crystal & symmetry & case & functional & electron affinity [eV] \\
\hline
SnI2O6F2 & - & free-standing 2D crystal & WC & 4.05 \\
Y3CuO6 & P-1 & (110) surface, 11.5 Å film & HISS & 4.28 \\